Relaxed structures from a DFT study of an O vacancy near the interface of Al2O3 on As-terminated GaAs(001)

They can include metastable forms and reference structures, such as a clean host or a free molecule. Learned potentials proposed many of the starting structures, and made any amorphous part.

A periodic cell (Al56As56Ga48H4O77), relaxed in r2SCAN:
241
Lattice="11.3358 0 0 0 11.3358 0 -0.0883 -0.3394 31.3893" pbc="T T T"
As 9.577 3.431 0.209
As 3.652 3.533 0.259
As 1.171 6.555 0.304
As 7.55 7.311 0.328
As 0.88 0.404 0.399
H 0.1 5.501 0.526
As 10.341 10.015 0.576
As 4.859 10.15 0.743
As 6.572 0.585 0.94
Ga 8.564 5.313 1.477
Ga 11.187 2.501 1.714
Ga 2.734 5.269 1.711
Ga 5.388 2.689 1.76
Ga 0.058 8.075 1.844
Ga 5.904 8.179 1.89
Ga 2.767 11.022 1.903
Ga 8.588 10.933 2.098
As 7.068 3.974 3.043
As 4.251 6.74 3.072
As 1.345 3.858 3.185
As 9.857 6.695 3.158
As 9.94 1.141 3.343
As 4.137 1.172 3.294
As 1.455 9.493 3.278
As 7.148 9.538 3.468
Ga 5.652 5.332 4.532
Ga 8.416 2.574 4.607
Ga 11.284 5.298 4.587
Ga 2.88 8.074 4.639
Ga 2.729 2.541 4.71
Ga 8.552 8.053 4.745
Ga 0.014 10.964 4.673
Ga 5.613 11.043 4.679
As 7.053 1.122 6.05
As 4.23 3.956 6.025
As 1.403 6.69 6.022
As 1.383 1.06 6.102
As 9.862 3.93 6.05
As 7.034 6.689 6.068
As 9.94 9.55 6.086
As 4.222 9.568 6.054
Ga 5.626 2.53 7.455
Ga 11.273 2.486 7.468
Ga 2.812 5.324 7.48
Ga 8.459 5.311 7.497
Ga 0.021 8.126 7.465
Ga 5.648 8.163 7.465
Ga 2.813 10.979 7.498
Ga 8.481 10.998 7.45
As 4.236 1.093 8.873
As 9.877 1.071 8.893
As 1.377 3.895 8.874
As 7.04 3.905 8.901
As 9.898 6.745 8.869
As 4.221 6.763 8.885
As 1.397 9.547 8.892
As 7.065 9.582 8.871
Ga 2.803 2.489 10.299
Ga 8.457 2.489 10.31
Ga 11.29 5.315 10.287
Ga 5.643 5.357 10.296
Ga 2.807 8.157 10.326
Ga 8.482 8.157 10.29
Ga 5.664 11.025 10.29
Ga 11.293 10.954 10.288
As 1.382 1.036 11.672
As 7.082 1.073 11.746
As 4.223 3.95 11.691
As 9.833 3.95 11.709
As 1.376 6.712 11.71
As 7.077 6.746 11.727
As 4.231 9.616 11.685
As 9.862 9.564 11.729
Ga 11.242 2.452 13.004
Ga 5.684 2.579 13.088
Ga 11.251 8.089 13.107
Ga 5.671 8.225 13.072
Ga 2.823 11.008 13.136
Ga 2.793 5.317 13.152
Ga 8.442 5.338 13.237
Ga 8.484 10.984 13.206
As 1.349 3.776 14.418
As 9.939 1.1 14.532
As 4.256 1.202 14.457
As 4.275 6.819 14.489
As 1.361 9.501 14.454
As 7.024 9.549 14.602
As 7.026 3.9 14.672
As 9.897 6.736 14.662
Ga 11.219 5.037 15.892
Ga 2.812 8.183 15.908
Ga 0.097 10.99 15.901
Ga 5.655 11.152 15.881
Ga 2.788 2.496 15.961
Ga 5.481 5.324 16.01
Ga 8.521 2.441 16.073
Ga 8.527 8.241 16.111
As 1.912 6.057 17.001
As 3.685 10.224 17.103
As 9.539 10.178 17.122
As 1.85 0.636 17.373
As 3.701 4.338 17.417
As 7.01 1.048 17.536
As 10.116 3.596 17.489
As 7.038 6.703 17.488
H 5.911 2.136 17.699
H 1.405 6.261 18.417
Al 8.688 5.223 18.564
Al 9.988 9.836 19.391
Al 4.198 10.287 19.438
O 9.729 6.107 19.672
Al 6.379 7.442 19.696
O 10.872 8.309 19.852
O 5.066 8.782 19.947
O 5.266 0.284 20.103
O 8.147 4.359 20.122
O 8.348 10.148 20.08
O 2.544 10.253 20.142
O 2.226 7.462 20.188
Al 7.226 0.145 20.262
Al 1.146 9.025 20.332
O 0.014 10.624 20.349
O 2.687 1.889 20.447
O 5.069 6.324 20.425
Al 1.42 0.503 20.503
O 5.411 3.235 20.494
O 8.198 1.625 20.566
O 0.201 1.946 20.573
Al 4.404 1.731 20.693
O 0.325 4.609 20.666
O 2.799 4.614 20.713
Al 1.545 5.877 20.729
Al 3.916 7.658 20.678
Al 7.22 3.095 20.797
O 7.726 7.756 20.779
Al 9.859 4.766 20.91
Al 9.593 7.449 20.887
Al 1.479 3.216 20.968
Al 4.522 4.754 21.011
Al 9.941 1.666 21.295
Al 7.888 9.269 21.831
O 9.656 3.282 22.07
O 9.733 6.083 22.134
O 1.004 8.957 22.101
O 9.63 8.955 22.064
O 7.156 10.947 22.097
O 1.378 0.324 22.296
Al 11.062 10.248 22.334
O 3.743 7.996 22.388
O 9.992 0.384 22.484
O 4.552 1.66 22.464
O 1.457 6.297 22.473
O 6.994 3.057 22.587
O 4.742 4.688 22.789
O 1.577 3.313 22.89
Al 2.049 7.905 22.983
Al 5.346 3.046 23.215
O 6.662 8.601 23.165
Al 4.914 9.061 23.275
Al 8.548 3.085 23.439
Al 4.315 0.218 23.536
Al 1.512 1.556 23.505
Al 1.37 4.973 23.651
Al 7.498 0.166 23.756
Al 9.553 5.966 23.847
O 8.554 1.552 24.239
O 11.13 10.252 24.169
O 8.52 4.549 24.38
O 8.756 7.399 24.436
Al 10.026 0.378 24.46
O 5.906 0.522 24.462
O 2.923 0.95 24.474
O 0.07 1.635 24.507
O 11.14 5.385 24.538
O 2.748 5.563 24.633
O 2.037 8.454 24.646
O 8.634 10.408 24.576
Al 4.596 5.151 24.657
Al 6.707 7.711 24.784
O 5.027 3.373 24.879
O 4.885 8.251 24.893
O 6.294 5.964 25.031
Al 9.13 8.886 25.325
Al 0.749 9.489 25.363
Al 3.442 8.944 25.813
Al 7.547 4.939 25.856
O 4.247 10.497 26.147
Al 5.649 0.212 26.19
Al 2.861 0.484 26.222
Al 0.011 1.938 26.24
Al 10.845 5.054 26.316
O 7.567 8.511 26.259
O 10.725 8.731 26.297
Al 2.697 5.971 26.437
O 1.887 10.302 26.366
O 10.307 0.514 26.495
O 4.162 5.02 26.496
O 9.076 5.624 26.649
Al 4.792 3.363 26.693
O 10.653 3.42 26.673
O 4.511 1.491 26.826
O 1.703 1.811 26.809
O 7.079 0.023 27.042
O 6.597 3.85 26.956
O 1.069 5.597 26.987
O 3.141 7.633 26.967
Al 7.732 8.402 27.992
Al 11.129 8.712 28.102
Al 10.312 0.364 28.27
O 3.843 3.161 28.387
Al 8.891 5.622 28.431
O 7.468 6.724 28.5
Al 1.615 2.321 28.555
O 9.424 8.617 28.624
Al 6.829 3.577 28.743
O 1.028 7.619 28.693
O 0.199 10.38 28.661
Al 6.974 0.151 28.754
Al 4.449 1.425 28.761
O 11.135 1.839 28.789
Al 2.95 7.7 28.763
O 8.501 3.992 28.927
O 10.546 5.442 28.93
Al 1.02 5.724 28.92
O 5.147 -0.223 29.021
O 6.257 1.937 29.018
O 2.899 5.878 29.026
O 2.646 0.904 29.056
O 8.829 0.021 29.182
O 1.093 3.876 29.21
O 4.845 7.782 29.29
O 7.123 9.517 29.26
Al 10.549 3.564 29.406
O 5.681 4.873 29.396
O 2.945 9.429 29.368
Al 3.92 4.485 29.6
Al 1.753 10.748 29.567
Al 6.133 6.574 29.74
Al 4.764 9.543 29.737
Al 8.825 9.715 29.977
H 6.878 0.405 30.872

A periodic cell (Al56As56Ga48H4O77), relaxed in r2SCAN:
241
Lattice="11.3358 0 0 0 11.3358 0 -0.0883 -0.3394 31.3893" pbc="T T T"
As 9.633 3.458 0.051
As 3.653 3.524 0.26
As 1.146 6.535 0.277
As 7.549 7.296 0.31
As 0.886 0.395 0.379
H 0.076 5.478 0.5
As 10.344 10.009 0.561
As 4.866 10.145 0.74
As 6.576 0.581 0.929
Ga 8.588 5.274 1.404
Ga 11.172 2.514 1.629
Ga 2.717 5.264 1.697
Ga 5.391 2.676 1.758
Ga 0.053 8.06 1.826
Ga 5.909 8.17 1.879
Ga 2.768 11.013 1.891
Ga 8.591 10.93 2.086
As 7.084 3.968 3.011
As 4.247 6.734 3.055
As 9.85 6.673 3.129
As 1.327 3.844 3.159
As 4.135 1.163 3.288
As 9.948 1.156 3.301
As 1.453 9.482 3.261
As 7.153 9.531 3.455
Ga 5.66 5.324 4.506
Ga 8.421 2.567 4.586
Ga 11.282 5.289 4.568
Ga 2.88 8.067 4.627
Ga 0.013 10.968 4.644
Ga 2.722 2.539 4.691
Ga 8.557 8.038 4.725
Ga 5.615 11.033 4.67
As 7.059 1.116 6.035
As 4.234 3.949 6.005
As 9.862 3.922 6.039
As 1.403 6.68 6.009
As 4.223 9.558 6.045
As 1.381 1.053 6.089
As 7.035 6.68 6.054
As 9.945 9.545 6.063
Ga 5.628 2.522 7.441
Ga 8.486 10.988 7.437
Ga 11.273 2.477 7.459
Ga 2.817 5.316 7.466
Ga 8.459 5.302 7.487
Ga 0.024 8.122 7.45
Ga 5.65 8.152 7.456
Ga 2.813 10.972 7.488
As 4.239 1.085 8.865
As 9.879 1.06 8.887
As 1.382 3.886 8.866
As 7.04 3.895 8.896
As 9.901 6.738 8.859
As 4.223 6.752 8.88
As 1.399 9.539 8.887
As 7.07 9.573 8.863
Ga 2.807 2.48 10.294
Ga 8.458 2.478 10.306
Ga 5.644 5.345 10.297
Ga 11.294 5.306 10.28
Ga 2.811 8.147 10.323
Ga 8.486 8.148 10.286
Ga 11.296 10.945 10.287
Ga 5.668 11.016 10.283
As 1.387 1.028 11.673
As 7.083 1.062 11.747
As 4.223 3.938 11.696
As 9.837 3.939 11.706
As 1.379 6.7 11.71
As 7.083 6.734 11.727
As 4.239 9.605 11.685
As 9.865 9.553 11.732
Ga 11.246 2.443 13.006
Ga 5.686 2.565 13.095
Ga 11.255 8.075 13.111
Ga 5.68 8.214 13.076
Ga 2.831 10.998 13.135
Ga 2.791 5.305 13.16
Ga 8.447 5.325 13.239
Ga 8.486 10.973 13.21
As 1.343 3.765 14.435
As 9.944 1.089 14.538
As 4.258 1.188 14.47
As 4.282 6.807 14.491
As 1.371 9.489 14.454
As 7.032 9.537 14.616
As 7.031 3.886 14.679
As 9.902 6.72 14.671
Ga 11.216 5.025 15.922
Ga 2.816 8.167 15.911
Ga 0.107 10.977 15.899
Ga 5.655 11.134 15.897
Ga 2.794 2.49 15.973
Ga 5.482 5.309 16.016
Ga 8.529 2.429 16.082
Ga 8.533 8.219 16.126
As 1.918 6.048 17.013
As 9.572 10.148 17.141
As 3.682 10.206 17.125
As 1.846 0.62 17.387
As 3.703 4.327 17.427
As 7.029 1.026 17.545
As 10.1 3.586 17.525
As 7.037 6.69 17.498
H 5.937 2.115 17.724
H 1.44 6.275 18.435
Al 8.659 5.204 18.611
Al 10.025 9.855 19.414
Al 4.234 10.297 19.453
O 9.712 6.112 19.693
Al 6.363 7.426 19.703
O 10.87 8.335 19.952
O 5.073 8.789 19.981
O 5.298 0.308 20.088
O 8.39 10.156 20.112
O 8.14 4.36 20.196
O 2.22 7.499 20.224
O 2.586 10.293 20.194
Al 7.262 0.166 20.251
O 2.723 1.966 20.327
O 5.063 6.32 20.392
Al 1.169 9.06 20.395
O 0.062 10.649 20.424
Al 1.49 0.548 20.481
O 5.44 3.26 20.506
O 8.236 1.638 20.582
Al 4.431 1.786 20.654
O 0.266 1.942 20.682
O 0.331 4.621 20.653
O 2.816 4.661 20.75
Al 3.927 7.644 20.704
Al 1.543 5.903 20.752
O 7.708 7.762 20.792
Al 7.208 3.089 20.883
Al 9.865 4.769 20.938
Al 9.561 7.434 20.912
Al 1.532 3.264 20.96
Al 4.558 4.767 21.125
Al 9.967 1.675 21.321
Al 7.833 9.268 21.841
O 9.658 3.284 22.097
O 9.566 8.92 22.139
O 7.201 10.974 22.11
O 9.73 6.08 22.167
O 1.017 9.024 22.171
O 1.836 0.506 22.324
O 4.438 1.539 22.413
O 3.727 8.001 22.406
Al 10.91 10.115 22.39
O 10.109 0.394 22.51
O 1.371 6.347 22.485
O 6.962 2.874 22.67
O 4.777 4.878 22.811
O 1.541 3.403 22.899
Al 2.049 7.906 23.023
Al 3.487 0.112 23.068
O 6.605 8.675 23.17
Al 4.845 9.14 23.282
Al 8.548 3.075 23.461
Al 1.468 1.738 23.582
Al 5.508 2.316 23.57
Al 1.327 5.037 23.681
Al 7.591 0.187 23.755
Al 9.523 5.958 23.886
O 11.227 10.337 24.182
O 8.66 1.554 24.266
O 6.068 0.805 24.448
O 8.47 4.545 24.374
O 8.727 7.409 24.431
Al 10.093 0.416 24.546
O 2.836 1.02 24.514
Al 4.598 5.091 24.537
O 0.051 1.768 24.597
O 11.096 5.364 24.608
O 2.726 5.618 24.602
O 8.7 10.41 24.587
O 2.032 8.469 24.681
Al 6.639 7.738 24.781
O 4.96 3.324 24.862
O 4.865 8.339 24.895
O 6.26 6 25.048
Al 9.095 8.867 25.352
Al 0.763 9.51 25.401
Al 7.492 4.968 25.84
Al 3.444 9.001 25.846
Al 5.658 0.29 26.107
O 4.272 10.559 26.102
Al 2.886 0.518 26.226
O 7.532 8.529 26.257
O 10.716 8.742 26.292
Al 0.024 1.987 26.378
Al 10.831 5.11 26.427
Al 2.724 6.011 26.379
O 1.922 10.314 26.397
O 10.338 0.522 26.504
O 4.142 5.01 26.452
O 9.025 5.647 26.613
Al 4.753 3.378 26.671
O 4.521 1.523 26.834
O 1.749 1.867 26.811
O 10.643 3.467 26.93
O 6.564 3.846 26.927
O 7.06 0.029 27.001
O 1.117 5.621 26.965
O 3.174 7.654 26.972
Al 7.702 8.412 27.987
Al 11.12 8.682 28.108
Al 10.349 0.324 28.279
O 3.761 3.146 28.413
Al 8.86 5.663 28.397
O 7.433 6.737 28.484
Al 1.762 2.369 28.559
O 9.407 8.599 28.611
Al 6.978 0.146 28.714
O 11.23 1.782 28.719
Al 6.824 3.583 28.707
O 10.558 5.499 28.74
O 1.047 7.622 28.686
O 0.208 10.34 28.659
Al 4.471 1.412 28.758
Al 2.973 7.702 28.764
O 8.491 4.023 28.861
Al 1.048 5.74 28.902
O 5.166 -0.224 29.02
O 2.683 0.878 29.045
O 6.261 1.945 28.997
Al 10.568 3.545 29.093
O 1.091 3.897 29.145
O 2.918 5.892 29.063
O 8.839 0.01 29.151
O 4.857 7.789 29.288
O 7.121 9.53 29.254
O 5.669 4.862 29.373
O 2.962 9.427 29.367
Al 3.915 4.486 29.618
Al 1.766 10.741 29.552
Al 6.12 6.566 29.735
Al 4.777 9.547 29.738
Al 8.822 9.71 29.97
H 6.877 0.411 30.862

A periodic cell (Al56As56Ga48H4O77, charge +2), relaxed in r2SCAN:
241
Lattice="11.3358 0 0 0 11.3358 0 -0.0883 -0.3394 31.3893" pbc="T T T"
As 9.633 3.416 0.064
As 3.659 3.502 0.234
As 1.184 6.51 0.277
As 7.556 7.272 0.308
As 0.909 0.392 0.382
H 0.117 5.45 0.495
As 10.363 10.009 0.575
As 4.875 10.13 0.744
As 6.59 0.563 0.917
Ga 8.595 5.254 1.398
Ga 11.195 2.489 1.627
Ga 5.406 2.662 1.73
Ga 2.753 5.242 1.689
Ga 0.072 8.054 1.806
Ga 5.922 8.157 1.876
Ga 2.782 11.007 1.89
Ga 8.605 10.925 2.086
As 7.089 3.956 2.997
As 4.262 6.723 3.046
As 1.345 3.837 3.143
As 9.868 6.662 3.106
As 4.148 1.162 3.273
As 9.958 1.151 3.301
As 1.467 9.472 3.25
As 7.166 9.523 3.448
Ga 5.672 5.316 4.494
Ga 8.427 2.564 4.574
Ga 11.296 5.283 4.552
Ga 2.893 8.059 4.614
Ga 0.025 10.958 4.633
Ga 2.733 2.534 4.679
Ga 8.578 8.029 4.708
Ga 5.625 11.032 4.655
As 7.062 1.118 6.02
As 9.867 3.926 6.02
As 4.238 3.95 5.988
As 1.407 6.682 5.99
As 7.045 6.68 6.032
As 9.951 9.541 6.049
As 4.228 9.56 6.027
As 1.388 1.054 6.071
Ga 5.631 2.525 7.427
Ga 11.279 2.483 7.441
Ga 0.031 8.119 7.44
Ga 5.659 8.155 7.436
Ga 8.49 10.992 7.418
Ga 2.821 5.319 7.451
Ga 8.466 5.305 7.473
Ga 2.818 10.975 7.472
As 4.235 1.098 8.845
As 1.38 3.9 8.844
As 9.897 6.746 8.844
As 7.069 9.583 8.84
As 9.878 1.071 8.862
As 7.036 3.908 8.874
As 4.221 6.765 8.854
As 1.397 9.552 8.867
Ga 2.807 2.499 10.278
Ga 8.458 2.488 10.283
Ga 11.293 5.315 10.27
Ga 5.638 5.358 10.277
Ga 2.811 8.162 10.303
Ga 8.482 8.16 10.27
Ga 5.665 11.026 10.264
Ga 11.295 10.962 10.269
As 1.382 1.052 11.648
As 7.07 1.085 11.719
As 9.828 3.947 11.687
As 4.21 3.966 11.675
As 1.375 6.723 11.685
As 7.069 6.753 11.701
As 4.23 9.626 11.662
As 9.858 9.574 11.707
Ga 11.249 2.459 12.999
Ga 5.679 2.592 13.071
Ga 2.782 5.338 13.146
Ga 11.252 8.104 13.09
Ga 5.664 8.227 13.056
Ga 2.829 11.031 13.111
Ga 8.432 5.338 13.206
Ga 8.474 10.99 13.183
As 4.229 1.243 14.441
As 1.323 3.812 14.415
As 1.368 9.529 14.427
As 9.905 1.12 14.517
As 4.258 6.847 14.48
As 9.891 6.733 14.622
As 6.991 9.587 14.583
As 7.01 3.922 14.652
Ga 5.632 -0.133 15.871
Ga 11.197 5.061 15.915
Ga 2.799 8.216 15.907
Ga 0.109 11.041 15.861
Ga 2.773 2.55 15.954
Ga 5.451 5.332 15.991
Ga 8.475 8.205 16.041
Ga 8.506 2.469 16.058
As 1.899 6.096 17.004
As 9.679 9.997 17.08
As 3.646 10.302 17.103
As 1.816 0.704 17.37
As 3.678 4.375 17.428
As 7.043 1.044 17.513
As 10.088 3.606 17.508
As 7.033 6.684 17.455
H 5.987 2.151 17.727
H 1.419 6.32 18.418
Al 8.652 5.209 18.616
Al 9.956 9.93 19.393
Al 4.218 10.479 19.419
Al 6.332 7.556 19.58
O 9.721 6.107 19.695
O 5.067 8.937 19.839
O 10.779 8.416 19.971
O 5.296 0.463 20.119
O 8.358 10.21 20.131
O 8.14 4.361 20.208
O 2.111 7.589 20.186
O 2.582 10.361 20.186
O 0.054 10.754 20.214
O 2.699 2.085 20.339
Al 1.079 9.182 20.332
Al 7.196 0.153 20.389
Al 1.435 0.649 20.426
O 5.014 6.526 20.39
Al 3.824 7.873 20.511
O 8.14 1.635 20.695
Al 4.401 1.939 20.708
O 0.219 2.037 20.671
O 5.404 3.455 20.694
O 0.362 4.71 20.713
O 7.684 7.781 20.69
O 2.859 4.788 20.949
Al 9.871 4.773 20.948
Al 1.55 6.001 20.866
Al 9.534 7.435 20.885
Al 7.194 3.146 20.969
Al 1.511 3.335 21.033
Al 4.586 5.008 21.226
Al 9.946 1.663 21.325
Al 7.777 9.151 21.882
O 9.636 3.273 22.102
O 0.955 9.146 22.123
O 9.699 6.078 22.18
O 9.504 8.863 22.185
O 7.117 10.813 22.199
O 1.725 0.645 22.291
O 3.686 8.089 22.265
O 4.404 1.607 22.448
O 10.09 0.354 22.488
Al 10.799 10.066 22.501
O 1.402 6.474 22.594
O 6.931 2.942 22.761
O 4.924 5.651 22.915
Al 3.341 0.187 23.007
O 1.516 3.483 22.953
Al 2.037 8.101 22.987
Al 5.1 7.458 23.082
O 6.716 8.183 23.145
Al 8.567 3.03 23.491
Al 1.389 1.816 23.611
Al 5.516 2.246 23.645
Al 7.561 0.104 23.807
Al 1.392 5.118 23.767
Al 9.603 5.91 23.908
O 8.623 1.487 24.257
O 11.165 10.277 24.26
O 6.047 0.758 24.474
O 2.777 1.079 24.491
O 8.621 4.461 24.453
O 8.864 7.366 24.535
Al 10.061 0.395 24.638
O -0.016 1.765 24.637
O 8.682 10.346 24.621
O 11.158 5.379 24.655
O 2.787 5.575 24.737
O 2.106 8.587 24.669
O 4.92 3.413 24.782
Al 4.703 5.237 24.753
O 4.9 7.727 24.819
Al 6.974 7.537 24.878
O 6.487 5.849 25.177
Al 9.216 8.864 25.43
Al 0.83 9.575 25.492
Al 3.659 8.72 25.655
O 4.256 10.346 25.9
Al 7.651 4.78 25.95
Al 5.594 0.119 26.085
Al 2.823 0.556 26.191
O 7.621 8.484 26.302
Al 0.007 1.972 26.439
O 10.797 8.729 26.362
O 10.285 0.511 26.535
Al 10.855 5.074 26.456
O 1.754 10.556 26.517
O 4.264 5.003 26.557
Al 2.761 5.908 26.555
Al 4.775 3.302 26.651
O 9.087 5.616 26.698
O 4.474 1.395 26.767
O 1.754 1.969 26.796
O 6.603 3.661 26.914
O 7.009 -0.1 26.973
O 10.61 3.449 26.975
O 1.113 5.561 27.034
O 3.18 7.623 26.955
Al 7.731 8.356 28.038
Al 11.139 8.643 28.175
Al 10.342 0.281 28.307
O 3.83 3.083 28.362
Al 8.882 5.63 28.486
O 7.438 6.687 28.508
Al 1.754 2.337 28.564
Al 6.965 0.062 28.688
Al 4.466 1.337 28.735
O 11.243 1.741 28.7
Al 6.827 3.494 28.721
O 1.072 7.581 28.721
O 9.423 8.544 28.661
O 0.179 10.3 28.733
Al 2.975 7.685 28.755
O 8.48 3.977 28.872
O 10.565 5.453 28.874
O 5.144 -0.307 28.968
O 2.683 0.859 29.04
O 6.256 1.85 28.982
Al 1.049 5.7 28.972
O 2.941 5.834 28.955
O 8.821 -0.034 29.145
Al 10.579 3.512 29.136
O 1.113 3.85 29.193
O 4.846 7.737 29.299
O 7.126 9.485 29.275
O 5.693 4.802 29.36
O 2.955 9.395 29.382
Al 1.77 10.718 29.541
Al 3.938 4.432 29.57
Al 6.116 6.511 29.745
Al 4.765 9.497 29.75
Al 8.825 9.68 30.001
H 6.873 0.385 30.847

A periodic cell (Al56As56Ga48H4O77, charge +2), relaxed in r2SCAN:
241
Lattice="11.3358 0 0 0 11.3358 0 -0.0883 -0.3394 31.3893" pbc="T T T"
As 10.126 4.02 0.205
As 3.601 3.545 0.275
As 1.138 6.562 0.294
As 7.511 7.342 0.335
As 0.853 0.402 0.381
H 11.287 5.269 0.397
As 10.304 10.023 0.562
As 4.825 10.158 0.736
As 6.53 0.584 0.936
Ga 8.484 5.415 1.563
Ga 11.265 2.478 1.716
Ga 2.696 5.287 1.711
Ga 5.332 2.673 1.756
Ga 0.022 8.07 1.823
Ga 5.861 8.202 1.897
Ga 2.74 11.024 1.9
Ga 8.547 10.928 2.087
As 7.038 3.959 3.019
As 4.214 6.76 3.072
As 1.342 3.872 3.219
As 9.842 6.724 3.201
As 4.106 1.169 3.306
As 9.894 1.178 3.292
As 1.425 9.491 3.264
As 7.12 9.546 3.474
Ga 5.631 5.353 4.518
Ga 8.397 2.595 4.609
Ga 11.263 5.301 4.613
Ga 2.849 8.086 4.645
Ga -0.01 10.991 4.637
Ga 2.727 2.55 4.733
Ga 5.591 11.051 4.686
Ga 8.529 8.087 4.773
As 7.041 1.131 6.043
As 4.234 3.968 6.023
As 1.387 6.698 6.027
As 1.358 1.065 6.093
As 9.84 3.933 6.059
As 7.015 6.693 6.065
As 4.2 9.573 6.054
As 9.932 9.583 6.08
Ga 5.618 2.538 7.459
Ga 11.255 2.487 7.473
Ga 2.803 5.331 7.481
Ga 8.436 5.318 7.504
Ga 0.005 8.143 7.462
Ga 5.626 8.166 7.465
Ga 2.789 10.985 7.496
Ga 8.469 11.013 7.454
As 4.226 1.092 8.862
As 9.867 1.073 8.898
As 1.373 3.893 8.866
As 7.031 3.904 8.906
As 9.887 6.749 8.861
As 4.211 6.761 8.886
As 1.387 9.548 8.893
As 7.055 9.582 8.861
Ga 2.797 2.491 10.295
Ga 8.446 2.486 10.316
Ga 11.28 5.315 10.283
Ga 5.629 5.354 10.301
Ga 2.797 8.159 10.329
Ga 8.467 8.156 10.283
Ga 5.655 11.025 10.282
Ga 11.285 10.955 10.29
As 1.387 1.03 11.666
As 7.072 1.065 11.743
As 4.218 3.938 11.691
As 9.834 3.938 11.709
As 1.374 6.701 11.707
As 7.075 6.735 11.719
As 4.238 9.606 11.679
As 9.854 9.556 11.719
Ga 11.252 2.444 13.005
Ga 5.678 2.569 13.095
Ga 11.237 8.083 13.099
Ga 5.671 8.208 13.069
Ga 2.835 11.008 13.126
Ga 2.788 5.308 13.156
Ga 8.431 5.322 13.232
Ga 8.478 10.97 13.197
As 1.345 3.767 14.425
As 1.38 9.483 14.419
As 9.928 1.087 14.525
As 4.25 1.196 14.464
As 4.279 6.805 14.482
As 9.894 6.716 14.648
As 7.017 9.546 14.6
As 7.023 3.887 14.675
Ga 0.145 11.015 15.848
Ga 11.212 5.032 15.904
Ga 2.814 8.172 15.897
Ga 5.644 11.14 15.886
Ga 2.789 2.5 15.976
Ga 5.469 5.307 16.015
Ga 8.531 2.438 16.07
Ga 8.475 8.185 16.093
As 1.902 6.066 16.995
As 9.746 9.962 17.108
As 3.685 10.199 17.11
As 1.851 0.616 17.375
As 3.682 4.347 17.429
As 7.068 0.989 17.513
As 10.122 3.577 17.498
As 7.025 6.67 17.507
H 6.006 2.085 17.73
H 1.416 6.313 18.409
Al 8.687 5.198 18.583
Al 10.048 9.843 19.429
Al 4.25 10.248 19.442
O 9.729 6.109 19.671
Al 6.38 7.385 19.735
O 10.895 8.32 19.951
O 5.075 8.731 19.975
O 5.323 0.261 20.057
O 8.17 4.34 20.149
O 8.411 10.131 20.082
O 2.246 7.477 20.223
O 2.601 10.273 20.173
Al 7.283 0.13 20.256
O 2.739 1.951 20.279
O 5.469 3.212 20.424
Al 1.195 9.044 20.388
O 0.081 10.638 20.41
Al 1.514 0.531 20.473
O 8.271 1.605 20.535
O 5.106 6.271 20.501
Al 4.449 1.744 20.6
O 0.355 4.609 20.618
O 0.29 1.925 20.66
Al 1.558 5.89 20.746
Al 3.944 7.599 20.731
Al 7.243 3.057 20.811
O 2.84 4.652 20.764
O 7.727 7.745 20.803
Al 1.549 3.246 20.933
Al 9.888 4.756 20.908
Al 9.579 7.421 20.901
Al 4.582 4.675 21.108
Al 9.992 1.66 21.294
Al 7.847 9.248 21.859
O 9.689 3.273 22.061
O 9.749 6.063 22.146
O 9.585 8.908 22.13
O 7.216 10.955 22.089
O 1.038 9.022 22.164
O 1.87 0.497 22.308
O 4.441 1.563 22.361
O 3.74 7.966 22.43
Al 10.926 10.103 22.381
O 10.136 0.386 22.491
O 1.373 6.339 22.477
O 7.003 2.88 22.59
O 4.81 4.471 22.829
O 1.543 3.395 22.876
Al 2.051 7.898 23.026
Al 3.54 0.148 23.071
O 6.601 8.659 23.164
Al 4.847 9.147 23.284
Al 5.435 2.566 23.433
Al 8.559 3.074 23.411
Al 1.469 1.727 23.549
Al 7.538 0.233 23.736
Al 1.328 5.021 23.658
Al 9.523 5.955 23.86
O 8.662 1.563 24.231
O 11.208 10.318 24.179
O 8.466 4.54 24.338
O 6.024 0.888 24.38
O 8.729 7.404 24.418
Al 10.072 0.41 24.497
O 2.838 1.049 24.502
O 0.048 1.759 24.563
Al 4.596 5.036 24.554
O 11.099 5.357 24.594
O 2.769 5.598 24.553
O 8.665 10.424 24.556
O 2.026 8.446 24.69
Al 6.628 7.735 24.773
O 5.007 3.316 24.945
O 4.865 8.346 24.901
O 6.234 5.979 24.987
Al 9.085 8.882 25.321
Al 0.759 9.502 25.395
Al 7.475 4.948 25.795
Al 3.447 9.024 25.843
Al 5.643 0.359 26.031
O 4.271 10.592 26.062
Al 2.882 0.528 26.205
O 7.533 8.514 26.248
Al 0.022 1.983 26.325
Al 2.735 6.044 26.33
O 10.705 8.746 26.288
Al 10.828 5.133 26.406
O 1.923 10.315 26.385
O 10.327 0.538 26.492
O 4.129 5.022 26.47
O 8.995 5.616 26.589
Al 4.751 3.392 26.716
O 1.726 1.855 26.82
O 4.498 1.535 26.853
O 10.658 3.473 26.92
O 1.132 5.637 26.921
O 7.028 0.068 26.956
O 6.575 3.885 26.963
O 3.179 7.669 26.973
Al 7.704 8.402 27.975
Al 11.113 8.691 28.096
Al 10.334 0.338 28.261
O 3.758 3.155 28.437
Al 8.843 5.643 28.365
O 7.44 6.729 28.503
Al 1.756 2.372 28.558
O 10.558 5.512 28.647
O 9.403 8.611 28.612
Al 6.959 0.148 28.666
Al 6.841 3.582 28.718
O 1.039 7.624 28.68
O 0.196 10.353 28.656
Al 4.463 1.41 28.751
O 11.185 1.799 28.756
Al 1.055 5.747 28.839
Al 2.97 7.707 28.764
Al 10.567 3.557 28.913
O 8.541 3.982 28.895
O 5.16 -0.219 29.021
O 6.263 1.949 29.007
O 8.817 0.036 29.139
O 2.67 0.892 29.068
O 1.073 3.913 29.096
O 2.906 5.903 29.096
O 7.114 9.534 29.229
O 4.855 7.792 29.294
O 5.682 4.856 29.408
O 2.952 9.434 29.368
Al 1.756 10.748 29.54
Al 3.914 4.497 29.635
Al 6.114 6.57 29.743
Al 4.77 9.553 29.729
Al 8.809 9.733 29.944
H 6.829 0.406 30.869
